Calculated properties

ReVMo₂Te₈ (space group Imm2), neutral Te vacancy defect (site 4 of 4), 24-site supercell; r2SCAN+rVV10 (remark: doubtful: the cell, or its vacuum, may be too small for this result); mean radial displacement of the defect's first coordination shell (positive outward): 0.502 Å; largest displacement magnitude among host-lattice atoms: 1.656 Å